Boltzmann equation in r2SCAN+U, with As's mass set to 31 predicts that As₂BaMn₂O₉ (C2) (temperature: 300, mass of: As, mass: 31.0) (remark: without scattering by spins) has a κ_l,avg (300 K, BTE, r2SCAN+U, mass of one element modified) of 2.80 W/mK, a lattice thermal conductivity along the most conductive direction at 300 K from the Boltzmann transport equation (r2SCAN+U, atomic mass of one element changed) of 3.88 W/mK, a κ_lat along the lowest-conductivity axis (T = 300 K, BTE, r²SCAN+U, mass of one atomic species changed) of 1.97 W/mK, a max/min anisotropy of κ_lat at 300 K from the r2SCAN+U phonon BTE with mass substitution on one element of 1.97, a mean lattice thermal conductivity κ_l at 300 K with all elements monoisotopic and one assigned a different mass (Boltzmann transport, r2SCAN with a Hubbard U) of 2.80 W/mK and an a-axis lattice thermal conductivity at 300 K (BTE, r2SCAN+U, atomic mass of one element modified) of 3.86 W/mK.

PBEsol, with the gap widened to HSE06's predicts that Ga2SiTe (I-42d) (carriers: electrons) has an electronic part of the relative permittivity after widening the bandgap to that of HSE06 of 12.1 and a static dielectric constant ε_0 with a scissor correction to the HSE06 gap of 14.1.